Calculated properties

1. MoC [#187], vacancy-mediated migration of Au, occupying the Mo lattice site, associated with a missing Mo atom: PBEsol on r²SCAN geometries (remark: the same calculation in r2SCAN missed its lab check) diffusion activation energy at constant vacancy concentration 2.64 eV
2. short-circuited W(110)/Pca2_1-Hf0.5Zr0.5O2(001)/W(110) heterostructure, 8 cation planes thick, ordered alloy, bcc W strained to fit the film, abrupt single-domain model, polarization counted from cubic fluorite, with Zr in place of all the outermost cations at its top interface, polarized toward the top interface, planes counted from the interface that the polarization points away from: r²SCAN+rVV10 (remark: not checked against measurements) average cation Bader charge in cation layer 7 2.66 e, average cation Bader charge in cation layer 8 2.28 e
3. P(CH3)2* dissociating to PCH3* + CH3* on Al/Cu-terminated θ-CuAl2 (101): harmonic transition-state theory on RPBE//rev-vdW-DF2 (remark: the surface itself rearranges) log10 of the forward rate constant in s⁻¹ at 200 °C -4.4, log10 of the forward rate constant in s⁻¹ at 300 °C -1.4, log10 of the forward rate constant in s⁻¹ at 400 °C 0.7, log10 of the reverse rate constant in s⁻¹ at 300 °C, per site at unit coverages -2.3
4. ferroelectric orthorhombic HfO2, complex of Ta on the Hf site and Zr on the Hf site (Ta_Hf–Zr_Hf), charge 0, spin 1/2, about C1 symmetry, nucleus: O with 1 Ta at 2.02 Å, 1 Zr at 2.14 Å and 1 Hf at 2.15 Å, 2.02 Å from the atom with the most spin: r²SCAN on HSE06 geometries (remark: the electron may be partly the host's own; in a test radical the isotropic part was over 25% off the all-electron value) ¹⁷O isotropic hyperfine coupling constant 1.22 MHz, ¹⁷O anisotropic hfi parameter (A∥ − a)/2 -2.07 MHz
5. MoP [P-6m2], Os migration by the vacancy mechanism, on P's site, paired with a vacancy of P: DFT (r2SCAN) (remark: this method missed its lab check; an upper bound) diffusion activation energy at constant vacancy concentration 1.28 eV
6. bare GaN(10-10), ordered monolayer of the amine C6H7N (R-NH2 → RNH2*, R = phenyl), 4.06 molecules per nm², 2 per cell: optB88-vdW on rev-vdW-DF2 geometries (remark: this kind of calculation missed its lab check; such changes were mostly too negative; protons moved, so the layer isn't quite the equation's product) WF shift vs. uncoated substrate (flat-band vacuum-level step) -0.76 eV
7. slab of Ge(110) whose top-layer atoms are each capped with one H, etch step (*Ge)(*GeH)2GeBr + HBr(g) → (*GeH)2GeBr2 + *GeH (HBr breaking the Ge-Ge back bond), simulation cell of 1.36 nm²: r²SCAN+rVV10 Ge-Br distance at the transition state (a bond that the reaction forms) 2.72 Å, Ge-H distance at the transition state (a bond that the reaction forms) 2.31 Å, scissile Br–H bond length in the transition structure 1.47 Å, TS bond distance of the Ge–Ge bond cleaved in the reaction 3.08 Å, ν_imag(TS) (lower bound) 269 cm^-1
8. amorphous InGaZnO4 with a surface OH density of 6.9 nm⁻², band of the bend of OH bonded to Ga and In (one mode per cell) at the reacting site before the step O-H* + O-Si(SiCl3)Cl2* → (O)2Si(SiCl3)Cl* + HCl (earlier: Si2Cl6 binds at O-H and loses Cl as HCl; SiCl3 = trichlorosilyl), in-plane cell area of 1.2 nm²: rev-vdW-DF2 (remark: such values missed their lab check in r2SCAN+rVV10; one small patch, and a learned potential made the glass) harmonic vibrational wavenumber ν̃ 959 cm^-1
9. bare Si(001)-2×1, band of the rock of SiH3 bonded to Si (2 modes per cell) at the reacting site after the step Si2H6(g) → Si2H5* + H* (at neighbouring atoms of two dimers in one row (bare Si and bare Ge)), in-plane cell area of 2.4 nm²: r²SCAN+rVV10 (remark: not checked against measurements; the product may have lower forms) infrared band strength per cell for out-of-plane polarisation 6.9 km/mol
10. shorted BaTiO3-based FeCAP (P4mm phase, (001) orientation) with Cr(001) electrodes, 16 cation planes thick, ending in TiO2 below and BaO above, bcc Cr strained to fit the film, abrupt single-domain model, polarized away from the top interface, reached by spontaneous reversal from the opposite polarity: r²SCAN+rVV10 (remark: not checked against measurements; carriers spilled into the film in r2SCAN+rVV10, so barriers and fields reflect a pinned band edge, not the interface) internal electric field along the film normal (positive along the polarization) 1.7 MV/cm
11. the reaction cyclo[C(O)CHCHCHCHCH]* → CHCHCHCHCHCO* on Rh(100): harmonic transition-state theory on rev-vdW-DF2 (remark: this method missed its lab check on barriers) log10 of the forward rate constant in s⁻¹ at 200 °C 2.5, log10 of the forward rate constant in s⁻¹ at 300 °C 4.4, log10 of the forward rate constant in s⁻¹ at 400 °C 5.7, decadic logarithm of the backward rate coefficient in s⁻¹ at 300 °C 6.4
12. amorphous In-Ga-Zn oxide (In:Ga:Zn = 1:3:2), O atom (bonded to 1 In, 1 Ga and 2 Zn; 3.91 Å from the defect) at interstitial H (charge -1; as H on metal; nearest metals Zn at 1.8 Å, In at 2.0 Å, Zn at 2.6 Å, Ga at 2.8 Å and Ga at 2.9 Å): HSE06 on r²SCAN geometries (remark: such values missed their lab check; a learned potential made the glass; usually not the lowest form at this charge) ¹⁷O quadrupole coupling C_Q (eQV_zz/h) -3.24 MHz